Calculations on Ag₂AlBSe₄ (space group I4̄) with SevenNet-l3i5 (machine-learned potential) yield an elastic constant C44 of 18.74 GPa, a Poisson's ratio (Hill average) of 0.372, a longitudinal speed of sound in a polycrystal of 3.880 km/s, a transverse speed of sound in a polycrystal of 1.749 km/s and an elastic Debye temperature of 208.0 K.